## SiC (polytype 4H, dopant Al, dopant concentration 10^20.5/cm³, growth temp. 2200 °C, anion share 1)
r2SCAN results
log10 of the holes per cm³: 20.50
acceptor level: 0.160 eV
supersaturation: -0.153 eV